Crystal  Space group  Case  Theory  Remark  Result
Ta  Im-3m  in tension along [210], other stresses relaxed  DFT (r2SCAN)  -  lowest phonon frequency (over a small supercell's wavevectors without the translations, negative if imaginary, at 17.5% tensile strain) 0.82 THz
W  Im-3m  under a constant hydrostatic tension of 2 GPa, in shear on (112) along [-1-11], other stresses relaxed, stress and strain counted from the hydrostatic state  DFT (r2SCAN)  -  lowest phonon frequency (over a small supercell's wavevectors without the translations, negative if imaginary, at 17.5% shear strain) 2.50 THz
Si3N4  P63/m  β-Si3N4-type structure, in biaxial tension in (11-20), equal strains in the plane, free along its normal  DFT (r2SCAN)  -  lowest phonon frequency (over a small supercell's wavevectors without the translations, negative if imaginary, at 12% biaxial strain) 5.08 THz; lowest phonon frequency (over a small supercell's wavevectors without the translations, negative if imaginary, at 16% biaxial strain) 4.56 THz
SiC  No. 216  under (111)[1-10] shear, all other stress components relaxed  DFT (r2SCAN)  -  lowest phonon frequency (over a small supercell's wavevectors without the translations, negative if imaginary, at 31.5% shear strain) 7.19 THz
Mo  Im-3m  in uniaxial strain normal to (111), lateral lattice held  DFT (r2SCAN)  -  lowest phonon frequency (over a small supercell's wavevectors without the translations, negative if imaginary, at 12% tensile strain) 1.87 THz
SiO2  No. 152  α-quartz phase, (11-20) biaxial tension with equal in-plane strains, zero out-of-plane normal stress  DFT (r2SCAN)  past the first instability in r2SCAN  lowest phonon frequency (over a small supercell's wavevectors without the translations, negative if imaginary, at 26% biaxial strain) -1.97 THz
titanium nitride (TiN)  No. 225  strained along the (100) plane normal, no lateral cell relaxation  DFT (r2SCAN)  past the first instability in r2SCAN  lowest phonon frequency (over a small supercell's wavevectors without the translations, negative if imaginary, at 9% tensile strain) -1.81 THz; lowest phonon frequency (over a small supercell's wavevectors without the translations, negative if imaginary, at 12% tensile strain) -4.25 THz
gallium arsenide (GaAs)  No. 216  biaxial tension, εxx = εyy, σzz = 0, z ⊥ (110)  DFT (r2SCAN)  -  lowest phonon frequency (over a small supercell's wavevectors without the translations, negative if imaginary, at 14% biaxial strain) 1.58 THz
C  No. 227  under uniaxial compression along [111], all other stress components relaxed  DFT (r2SCAN)  -  lowest phonon frequency (over a small supercell's wavevectors without the translations, negative if imaginary, at 26% compressive strain) 15.28 THz
lithium tantalum oxide (LiTaO3)  No. 161  LiNbO3-type phase, biaxial tension in (10-10), εxx = εyy, σzz = 0, z normal to the plane  DFT (r2SCAN)  -  lowest phonon frequency (over a small supercell's wavevectors without the translations, negative if imaginary, at 4% biaxial strain) 2.27 THz
NiAl  Pm-3m  in tension along [111], other stresses relaxed  DFT (r2SCAN)  past the first instability in r2SCAN  lowest phonon frequency (over a small supercell's wavevectors without the translations, negative if imaginary, at 15% tensile strain) -1.42 THz; lowest phonon frequency (over a small supercell's wavevectors without the translations, negative if imaginary, at 17.5% tensile strain) -1.81 THz
Ru  P63/mmc  in biaxial tension in (10-10), equal strains in the plane, free along its normal  DFT (r2SCAN)  -  lowest phonon frequency (over a small supercell's wavevectors without the translations, negative if imaginary, at 4% biaxial strain) 2.55 THz
aluminum nitride (AlN)  No. 186  WZ structure, constant hydrostatic P = 4 GPa, (0001)[1-100] shear loading, other σij relaxed, stress and strain referenced to the unsheared crystal at P  DFT (r2SCAN)  -  lowest phonon frequency (over a small supercell's wavevectors without the translations, negative if imaginary, at 24.5% shear strain) 3.18 THz
indium phosphide (InP)  No. 216  biaxial tension, εxx = εyy, σzz = 0, z ⊥ (100)  DFT (r2SCAN)  -  lowest phonon frequency (over a small supercell's wavevectors without the translations, negative if imaginary, at 20% biaxial strain) 1.35 THz
Al  No. 225  stretched along [211], otherwise unconstrained  DFT (r2SCAN)  past the first instability in r2SCAN  lowest phonon frequency (over a small supercell's wavevectors without the translations, negative if imaginary, at 15% tensile strain) -0.87 THz
Ir  Fm-3m  in shear on (001) along [100], other stresses relaxed  DFT (r2SCAN)  past the first instability in r2SCAN  lowest phonon frequency (over a small supercell's wavevectors without the translations, negative if imaginary, at 12.2% shear strain) -0.93 THz
gallium oxide (Ga2O3)  No. 12  β-gallia-type structure, axes b < c < a, β = 104°, in hydrostatic tension  DFT (r2SCAN)  past the first instability in r2SCAN  lowest phonon frequency (over a small supercell's wavevectors without the translations, negative if imaginary, at 4% mean linear strain) 2.91 THz; lowest phonon frequency (over a small supercell's wavevectors without the translations, negative if imaginary, at 4.5% mean linear strain) 2.60 THz
cobalt silicide (CoSi2)  No. 225  C1 (fluorite) structure, hydrostatic pressure held at 8 GPa, pulled along [100] with the remaining stresses relaxed to that hydrostatic state, stress and strain zeroed after pressurization  DFT (r2SCAN)  run without spin, though a magnetic state lies lower at the highest stress  lowest phonon frequency (over a small supercell's wavevectors without the translations, negative if imaginary, at 12.5% tensile strain) -0.55 THz
Pd2Al3  P-3m1  D513 structure, in tension along [0001], other stresses relaxed  DFT (r2SCAN)  -  lowest phonon frequency (over a small supercell's wavevectors without the translations, negative if imaginary, at 15% tensile strain) 1.67 THz
GaN  P63mc  wurtzite structure, in tension along [0001], other stresses relaxed  DFT (r2SCAN)  -  lowest phonon frequency (over a small supercell's wavevectors without the translations, negative if imaginary, at 12.5% tensile strain) 2.98 THz
TiSi2  Fddd  C54 structure, axes b < a < c, in shear on (001) along [010], other stresses relaxed  DFT (r2SCAN)  -  lowest phonon frequency (over a small supercell's wavevectors without the translations, negative if imaginary, at 14% shear strain) 4.19 THz; lowest phonon frequency (over a small supercell's wavevectors without the translations, negative if imaginary, at 21% shear strain) 3.62 THz
aluminum oxide (Al2O3)  No. 167  corundum lattice, compressive loading in the [0001] direction, remaining stresses relaxed to zero  DFT (r2SCAN)  -  lowest phonon frequency (over a small supercell's wavevectors without the translations, negative if imaginary, at 20% compressive strain) 7.06 THz; lowest phonon frequency (over a small supercell's wavevectors without the translations, negative if imaginary, at 22% compressive strain) 6.43 THz
Cu  No. 225  under (111)[-1-12] shear, all other stress components relaxed  DFT (r2SCAN)  -  lowest phonon frequency (over a small supercell's wavevectors without the translations, negative if imaginary, at 7% shear strain) 2.81 THz; lowest phonon frequency (over a small supercell's wavevectors without the translations, negative if imaginary, at 10.5% shear strain) 2.30 THz
Pt  No. 225  under (111)[1-10] shear, all other stress components relaxed  DFT (r2SCAN)  a lower, probably false magnetic state was set aside  lowest phonon frequency (over a small supercell's wavevectors without the translations, negative if imaginary, at 3.5% shear strain) 1.99 THz
tungsten silicide (WSi2)  No. 139  C11b, compression ∥ [100], all other σij = 0  DFT (r2SCAN)  -  lowest phonon frequency (over a small supercell's wavevectors without the translations, negative if imaginary, at 8% compressive strain) 3.20 THz; lowest phonon frequency (over a small supercell's wavevectors without the translations, negative if imaginary, at 10% compressive strain) 0.79 THz
molybdenum silicide (MoSi2)  No. 139  C11b lattice, tensile axis [100], 8 GPa isotropic pressure maintained, all other σij relaxed, σ and ε taken from the pressurized state  DFT (r2SCAN)  -  lowest phonon frequency (over a small supercell's wavevectors without the translations, negative if imaginary, at 10% tensile strain) 4.26 THz; lowest phonon frequency (over a small supercell's wavevectors without the translations, negative if imaginary, at 12.5% tensile strain) 2.95 THz
Au  No. 225  under (001)[110] shear, all other stress components relaxed  DFT (r2SCAN)  past the first instability in r2SCAN  lowest phonon frequency (over a small supercell's wavevectors without the translations, negative if imaginary, at 10.5% shear strain) 0.82 THz
CeO2  Fm-3m  fluorite-type structure, in tension along [111], other stresses relaxed  DFT (r2SCAN)  -  lowest phonon frequency (over a small supercell's wavevectors without the translations, negative if imaginary, at 12.5% tensile strain) -0.49 THz
lithium niobium oxide (LiNbO3)  No. 161  LiNbO3 prototype, [2-1-10] tensile loading, all other stresses zero  DFT (r2SCAN)  -  lowest phonon frequency (over a small supercell's wavevectors without the translations, negative if imaginary, at 7.5% tensile strain) 3.10 THz
BAs  No. 216  stretched along [111], otherwise unconstrained  DFT (r2SCAN)  -  lowest phonon frequency (over a small supercell's wavevectors without the translations, negative if imaginary, at 12.5% tensile strain) 4.55 THz